Calculated properties

CuAsTe3 (space group Cmc2_1) by HISS => computed lowest direct band-gap energy E_dir 0.596 eV
Nb6MoCr (100) surface (space group I4/mmm), 6.8 Å thin film by r²SCAN (remark: doubtful: the cells may be in different spin or electronic states, so their differences needn't come from the stated change) => WF 4.51 eV
Zr2Ti2BiSb (space group I4mm) by r²SCAN => computed VBM–CBM gap 0.00 eV
Rh2PdAl3 (space group P4/mmm), Au dopant on a Pd site, on 1 of 4 sublattice sites by r²SCAN => ΔE_sub 1.18 eV
ZrTiO4 (space group P-421m), (100) surface, 11.8 Å film by OFR2 (remark: doubtful: it includes the strain energy of another functional's geometry) => surface formation energy 1.06 J/m²
MgAu8Al2 (space group P-1), Ga substituting for Al, 1 in 6 by GGA-PBEsol => D(E) averaged from about 0.4 eV below to about 0.4 eV above E_F 0.246 states/eV per atom
Ti2CAs (space group R-3m), vanadium dopant on a Ti site, on 1 of 14 sublattice sites by GGA-PBEsol => ΔE_sub 0.70 eV
NbW6Mo (space group P4/mmm), Ta dopant on a Nb site, on 1 of 4 sublattice sites by HSE => D(E) averaged from about 0.4 eV below to about 0.4 eV above E_F 0.313 states/eV per atom
ScTaRuIr (space group F-43m), neutral Ru antisite on the Sc site, 32-atom supercell, elemental reference states by r²SCAN+SOC => defect formation enthalpy ΔH_f 1.58 eV
NbCoPtAl (space group F222) by PBEsol+DMFT => largest screened d-shell local moment in the paramagnetic phase 0.745 Bohr magnetons, largest unscreened (instantaneous) d-shell local moment 1.712 Bohr magnetons
BaScAuS3 (space group P21/m), neutral S vacancy (next to 1 Au and 2 Sc), 48-atom cell, from the pure elements by GGA-PBEsol => defect formation enthalpy ΔH_f 2.00 eV
Cs2Cu2Cd2Se3S (space group Cm) by HSE => average volume per atom 30.2 Å3/atom
YSc2S3 (11-20) surface (space group P-3m1), 5.6 Å thin film by GGA-PBEsol => D(E) averaged from about 0.2 eV below to about 0.2 eV above E_F 0.601 states/eV per atom
WPd4 (space group R-3m), neutral C in an interstitial position, 35-atom supercell, elemental reference states by HSE (remark: doubtful: it includes the strain energy of another functional's geometry) => defect formation enthalpy ΔH_f 0.79 eV
layered perovskite Sr2RuO4 (space group I4/mmm), (100) surface, 5.7 Å film by GGA-PBEsol => WF 3.38 eV
TiSbSe4 (space group C2/m), sheet, number of layers: 1 by r²SCAN-L (remark: doubtful) => WF 5.55 eV